Simulation summary

Pt3Mn (space group P63/mmc, no. 194), (0001) facet, film 11.2 angstroms in thickness by r²SCAN -> density of states within about 0.2 eV of the Fermi level 0.861 states/eV per atom, largest spin moment on one atom 4.211 μB
Al4Co3 (space group R-3m, no. 166), (0001) facet, film 12.8 angstroms in thickness by HSE06 -> work function 4.4 eV
SrLa2Bi9 (space group P4/mmm), neutral La interstitial, 24-atom cell by HISS (remark: doubtful) -> density of states within about 0.4 eV of the Fermi level 0.372 states/eV per atom
MgZrN2 (space group Pnma) by HSE06 -> calculated widest gap near the Fermi level 2.455 eV, calculated gap between filled and empty levels 2.455 eV